* Cs2CdNp2Se6 in C2/m: r²SCAN+rVV10 conduction-band effective mass along b 7.7 m_0, effective electron mass in the a direction 15 m_0
* Mg₂Ni₉O₁₃ in #12: r²SCAN+U μ_0M_s 0.53 T, spin polarisation P(E_F) 100 %